Calculations on Ce2Ni2Sn in Immm with r2SCAN yield an optical dielectric constant (real part, 633 nm) of 0.86 and an imaginary permittivity ε″ at 633 nm of 21.
With r2SCAN, we obtain for Ca4YZn5 in P4/mmm an optical dielectric constant (real part, 633 nm) of -3.0 and an imaginary permittivity ε″ at 633 nm of 8.5.
With r2SCAN, we obtain for CaY2Zn2 in Cmcm an optical dielectric constant (real part, 633 nm) of -1.8 and an imaginary permittivity ε″ at 633 nm of 15.
With r2SCAN, we obtain for Ca2Pd5Zn2In in P4/mbm an optical dielectric constant (real part, 633 nm) of -8.2 and an imaginary permittivity ε″ at 633 nm of 12.
Calculations on ScAg8In2 in C2/m with r2SCAN yield an optical dielectric constant (real part, 633 nm) of -15 and an imaginary permittivity ε″ at 633 nm of 23.
Calculations on BaRh2In2 in I4/mmm with r2SCAN yield an optical dielectric constant (real part, 633 nm) of -5.9 and an imaginary permittivity ε″ at 633 nm of 14.
With r2SCAN, we obtain for Y2B3C in Pmm2 an optical dielectric constant (real part, 633 nm) of 5.8 and an imaginary permittivity ε″ at 633 nm of 9.1.
With r2SCAN, we obtain for Fe4Ni3 in I4/mmm an optical dielectric constant (real part, 633 nm) of -4.8 and an imaginary permittivity ε″ at 633 nm of 21.
With r2SCAN+rVV10, we obtain for BaAgTe2Se4 in I-42m an optical dielectric constant (real part, 633 nm) of -1.4 and an imaginary permittivity ε″ at 633 nm of 6.0.
Calculations on CaPdTe in P63mc with r2SCAN yield an optical dielectric constant (real part, 633 nm) of 19 and an imaginary permittivity ε″ at 633 nm of 6.2.
With r2SCAN, we obtain for HfTiPd14 in P4/mmm an optical dielectric constant (real part, 633 nm) of -5.4 and an imaginary permittivity ε″ at 633 nm of 27.
Calculations on Sc4Ni2PdAu in R-3m with r2SCAN yield an optical dielectric constant (real part, 633 nm) of -1.6 and an imaginary permittivity ε″ at 633 nm of 7.9.
With r2SCAN+rVV10, we obtain for copper antimony diselenide in Pm an optical dielectric constant (real part, 633 nm) of 9.5 and an imaginary permittivity ε″ at 633 nm of 13.
Calculations on Sc5Mg2Rh2Cu in P4/mbm with r2SCAN yield an optical dielectric constant (real part, 633 nm) of -4.6 and an imaginary permittivity ε″ at 633 nm of 15.
Calculations on Hf3Ga2Al4 in C2/m with r2SCAN yield an optical dielectric constant (real part, 633 nm) of 3.6 and an imaginary permittivity ε″ at 633 nm of 23.
Calculations on SrPd in P63/mmc with r2SCAN yield an optical dielectric constant (real part, 633 nm) of 3.0 and an imaginary permittivity ε″ at 633 nm of 5.6.